DFT results

At the r2SCAN level, Ga$_2$SbSe$_2$Te$_2$ [Cm] shows an electronic density of states near the Fermi level (within about 0.4 eV) of 0.425 states/eV per atom and a Γ-point frequency of the computational cell's topmost phonon branch of 260.5 cm^-1.
According to SevenNet-l3i5 (machine-learned potential), MgO$_4$PtZn [Imma] has a Voigt–Reuss–Hill shear modulus of 53.32 GPa, a Young's modulus (Voigt–Reuss–Hill average) of 142.1 GPa, an isotropic Poisson ratio (VRH) of 0.332, a polycrystalline longitudinal sound velocity of 5.425 km s⁻¹, a polycrystalline transverse sound velocity of 2.718 km s⁻¹ and a Debye temperature from elastic constants of 402.6 K.